First-principles data

Within r2SCAN+rVV10, KBiSnI6 (No. 149) is found to have a V_zz(K) of -0.102 ×10²¹ V/m², an EFG asymmetry parameter η at the K site of 0.00, a K quadrupolar coupling constant C_Q (absolute value) of 0.149 MHz, a highest pure quadrupole resonance frequency of potassium of 0.074 MHz, a V_zz(Bi) of 0.43 ×10²¹ V/m² and an EFG asymmetry parameter η at the Bi site of 0.00.